| Crystal | Symmetry | System | Theory | Remark | Result |
|---|---|---|---|---|---|
| α-cristobalite SiO2(101) with 4.9 single silanols per nm² | - | reaction O-H* + Si2Cl6 → O-SiCl3* + SiHCl3 (first ligand exchange; SiCl3 = trichlorosilyl), 1.63 nm² cell | transition-state theory on r2SCAN+rVV10 | this method missed its lab check on barriers; a higher saddle may lie on the way | log10 of the rate constant of crossing the barrier in s⁻¹ (from the adsorbed state, 300 °C) -1.1; log10 of the rate constant of crossing the barrier in s⁻¹ (from the adsorbed state, 400 °C) 0.8 |
| reaction Ni(tmeda)Cl2(g) + 5 SiH2I2(g) → NiSi2(s) + tmeda(g) + 1/2 SiCl4(g) + 5/2 SiI4(g) + 5 H2(g) | - | tmeda: tetramethylethylenediamine | ωB97M-V with measured sublimation enthalpies and rev-vdW-DF2's formation energy of the solid | this method missed its lab check | reaction enthalpy at 298 K -1.65 eV |
| amorphous indium gallium zinc oxide with an atomic ratio of In:Ga:Zn = 1:1:2 | - | O atom (bonded to 2 In, 1 Ga and 1 Zn; 3.43 Å from the defect) at an O vacancy (charge +2; the missing O was bonded to 2 In and 2 Zn; nearest metals Zn at 2.0 Å, In at 2.4 Å, In at 2.4 Å, Zn at 3.0 Å and Ga at 3.4 Å) | DFT-r2SCAN | such values missed their lab check; a learned potential made the glass; includes a lasting rearrangement of the glass | quadrupole coupling C_Q of ¹⁷O 2.54 MHz; field-gradient asymmetry η 0.78 |
| wurtzite GaN co-doped with Mg (16.7% of cation sites) and Ta (8.33% of cation sites) | - | σ = 0, single SQS configuration, Ga₃₆Mg₈Ta₄N₄₈ | DFT-r2SCAN | not checked against measurements | longitudinal sound speed along c at open circuit 7.30 km/s |
| Ga-doped monoclinic ZrO₂ (P21/c) with Ga on 6.25% of cation sites and charge-compensating vacancies on 1.56% of O sites | - | epitaxial constraint: polar phase (001), biaxial strain -3%, orientation of lowest energy for this phase, 1 SQS, Zr₃₀Ga₂O₆₃ | DFT (LDA) | not checked against measurements | theoretical band gap (counting any defect levels) 3.47 eV |
| non-crystalline In-Zn oxide of metal composition In:Zn = 1:3 | - | O atom (bonded to 1 In and 3 Zn; to 1 In and 2 Zn without the defect; 3.77 Å from the defect) at interstitial H (charge -1; as a hydroxyl; nearest metals Zn at 2.4 Å, Zn at 2.4 Å, In at 2.5 Å, In at 2.6 Å and Zn at 3.4 Å) | DFT-r2SCAN | not checked against measurements; a learned potential made the glass; it may ionize in a larger cell; metals trap two of the electrons, and in HSE06 such forms are almost never as stable as charge +1; without the cell's charged background, about 0.2 eV higher per unit of positive charge; with the core hole its sign may differ | initial-state O 1s binding-energy shift (relative to its element's mean in the defect-free film) -0.21 eV; initial-state O 1s binding-energy shift (relative to the same atom without the defect) 0.05 eV |
| the aqueous oxidation of the Si-H bond of Si(OSiH3)(SiH3)2-H (a cluster model of silicon's native oxide) by H2O2 | - | 3 further explicit waters, etchant at 1 mol/L, multistep oxidation | ωB97M-V/C-PCM//B3LYP-D4 | this method missed its lab check | Gibbs energy barrier at 25 °C (largest rise from the reactants or any minimum reached first) 136.0 kJ/mol; log10 of the Eyring rate per bond in s⁻¹ (25 °C, 1 mol/L of etchant) -11.0 |
| gas-phase dissociative electron attachment e⁻ + TiCl3(StBu) → TiCl3 + StBu⁻ | - | - | PBE0-D3(BJ)//ωB97X-D3(BJ) | not checked against measurements | thermochemical threshold energy at 0 K 0.79 eV |
| amorphous InGaZnO₄ with a surface OH density of 6.9 nm⁻² | - | C atom (bonded to 3 H and C; one of 3 alike) of intact adsorbed InEt3, adsorbed at an areal density of 0.86/nm² | r2SCAN ΔSCF on r2SCAN+rVV10 geometries | its lab check passed, but had no case like this; one small patch, and a learned potential made the glass; the surface is metastable, as it has a lower form | core-level C 1s binding energy (from the vacuum level of the adsorbate-free surface, calibrated to one measured line) 289.21 eV |
| bare C54-TiSi2(001) | - | C atom (bonded to H, O and 2 C) of intact adsorbed iPrOH, coverage 0.64 per nm² | r2SCAN+rVV10 | the thin slab distorts; the surface is metastable, as it has a lower form | bond length C-H 1.09 Å; bond length C-O 1.46 Å; bond length C-C 1.51 Å; height above the adsorbate-free surface's top heavy atom 3.2 Å |
| gas-phase dissociative electron attachment e⁻ + ZrCl3(OSiMe3) → ZrCl3 + OSiMe3⁻ | - | - | r2SCAN-D4//ωB97X-D3(BJ) | not checked against measurements | thermochemical threshold energy at 0 K 2.86 eV |
| body-centered tetragonal In | - | - | DFT-PBEsol | not checked against measurements | ballistic conductance per area (across the (001) plane) 1.08 ×10¹⁵ S/m²; ballistic conductance per area (across the (100) plane) 0.978 ×10¹⁵ S/m²; ballistic conductance per area (across the (110) plane) 1.05 ×10¹⁵ S/m²; ballistic conductance per area (across the (101) plane) 1.03 ×10¹⁵ S/m²; ballistic conductance per area (across the (111) plane) 1.03 ×10¹⁵ S/m²; ballistic conductance per area (mean over all planes) 1.03 ×10¹⁵ S/m² |
| wurtzite AlN co-doped with Ca (8.33% of cation sites) and Zr (8.33% of cation sites) | - | (0001) film, biaxial strain ε = -1%, one quasi-random cation arrangement in an Al₄₀Ca₄Zr₄N₄₈ cell | r2SCAN+rVV10 | not checked against measurements | longitudinal sound speed along c at open circuit 9.71 km/s |
| zinc-blende ZnSe | F-43m | As on Zn's site | DFT-HSE06 | - | distance from the As atom to its nearest neighbour, Se (charge +2) 2.47 Å; displacement of the As atom from the lattice site (charge +2) 0.03 Å; distance from the As atom to its nearest neighbour, Se (charge +1) 2.50 Å; displacement of the As atom from the lattice site (charge +1) 0.11 Å; distance from the As atom to its nearest neighbour, Se (charge 0) 2.51 Å; displacement of the As atom from the lattice site (charge 0) 0.81 Å |
| an isolated pair of neutral K and Xe atoms | - | lowest electronic state found, classical scattering by the repulsive part of the potential, by centre-of-mass energy | scalar-relativistic LDA | not checked against measurements | momentum-transfer cross section (at 100 eV) 5.25 Å²; momentum-transfer cross section (at 300 eV) 3.00 Å²; momentum-transfer cross section (at 1000 eV) 1.46 Å²; momentum-transfer cross section (at 3000 eV) 0.714 Å² |
| intermetallic Zr₂Ni₂In | #127 | relaxed using the r2SCAN functional | DFT-r2SCAN | - | ballistic conductance per area (across the (001) plane) 0.734 ×10¹⁵ S/m²; ballistic conductance per area (across the (100) plane) 0.326 ×10¹⁵ S/m²; ballistic conductance per area (across the (110) plane) 0.305 ×10¹⁵ S/m²; ballistic conductance per area (across the (101) plane) 0.680 ×10¹⁵ S/m²; ballistic conductance per area (across the (111) plane) 0.640 ×10¹⁵ S/m² |